{"formula": "Na2PbGeTe2Se2", "sg": "Fmm2", "xc": "DFT (r2SCAN)", "volume [Å^3/atom]": 28.5}
{"formula": "magnesium lead oxide (Mg6PbO8)", "sg": "Fm-3m, #225", "xc": "MACE-MPA-0 (machine-learned potential)", "volume [Å^3/atom]": 11.1}
{"formula": "B4AsP3", "sg": "P-43m, #215", "xc": "GFN1-xTB (tight binding)", "volume [Å^3/atom]": 12.3}
{"formula": "B2NP", "sg": "Pmc21, #26", "xc": "DFT (PBEsol)", "volume [Å^3/atom]": 8.6}